With r²SCAN+rVV10, we obtain for the (110) surface of V4Fe5Al [P4/mmm] (6.0 Å film) (remark: doubtful) a work function of 4.7 eV.
With GAM, we obtain for the (100) surface of BaCoSi [P4/nmm] (3.9 Å film) (remark: doubtful: it includes the strain energy of another functional's geometry) a surface energy of 0.8 J/m².
With MACE-MPA-0 (machine-learned potential), we obtain for a neutral Sc vacancy in ScIrAu2 [P4/mmm] (32-atom cell, from the pure elements) a defect formation energy of 3.5 eV.
Calculations on the neutral Vac_Ba defect in AgIrBa2N [P4/mmm] (30-atom supercell) with optB88-vdW yield a density of states within about 0.4 eV of the Fermi level of 0.391 states/eV per atom.
With DFT (r2SCAN), we obtain for the (010) surface of FrCuAs [C2/m] (4.1 Å film) a mean distance to the nearest neighbour of 2.710 Å, a distance between the film's outermost nuclei of 2.948 Å and a shortest distance between two atoms of 2.261 Å.
Calculations on Sn substituting for Ta (site 2 of 2) in HfTa2NbC4 [Pmm2] (1 in 8) with DFT-LDA (remark: doubtful: it includes the strain energy of another functional's geometry) yield a substitution energy of 5.4 eV.
Calculations on ReVMo2Te8 [Pmm2] with rVV10 yield an energy of formation of -0.1 eV per atom.
Calculations on the neutral Vac_W defect (site 2 of 3) in MoW3SeTe7 [P3m1] (supercell size: 36 atoms, reference: pure elements) with DFT (PBEsol) (remark: doubtful: it includes the strain energy of another functional's geometry) yield a defect formation energy of 2.5 eV.
With r²SCAN+SOC, we obtain for Pd substituting for Rh in BaRh2In9 [P6/mmm] (1 in 4) a density of states within about 0.4 eV of the Fermi level of 0.308 states/eV per atom.
With hybrid DFT (HSE06), we obtain for a (10-10) slab of In2MgAs2 (film thickness ~10 Å, plane indexed on the ordered lattice, Ga replacing the outermost In atoms) a calculated band gap of 0.0 eV.
Calculations on the neutral Vac_Zn defect in ZnLa2Ca [P4mm] (supercell size: 32 atoms, reference: pure elements) with hybrid DFT (HSE06) (remark: doubtful: it includes the strain energy of another functional's geometry) yield a defect formation energy of 0.8 eV.
Calculations on an isolated sheet of W2NbS3Te3 [Cm] (1 monolayer) with DFT (r2SCAN) (remark: doubtful) yield a work function of 5.0 eV.
Calculations on the (110) surface of InSn3Se4 [P4/mmm] (5.9 Å film) with HSE03 yield a calculated band gap of 0.0 eV.
Calculations on the neutral Vac_Zn defect (site 1 of 2) in Zn2CdMg3S6 [R3m] (48-atom supercell) with DFT (r2SCAN) yield a mean outward shift of the defect site's first shell of neighbours of 0.153 Å and a largest shift of a host atom of 0.254 Å.
Calculations on Ni4MnFe3 [I4/mmm] with DFT (PBEsol) (remark: doubtful: the cell and its end members may not have kept one structure) yield an energy of mixing from NiFe and NiMn in the P4/mmm structure of 11.11 meV/atom.
Calculations on the (100) surface plane of GaPtZr4 [I422] (6.7 Å slab) with DFT (PBEsol) yield a surface energy of 2.0 J/m².